Task: estimate the DFT-r2SCAN result for a (0001) slab of trigonal Lu$_{2}$O$_{3}$ in #164 (5.6 Å thick film) (remark: doubtful: it includes the strain energy of another functional's geometry).
Answer: γ$_{surf}$ 0.9 J/m2